Within r2SCANh, CdAl12Sn5O24 in P1 is found to have a calculated E$_{g}$ (with SOC) of 3.68 eV, a crystallographic density D$_{x}$ of 3.83 g/cc and a formation energy with respect to competing phases of 170 meV/atom.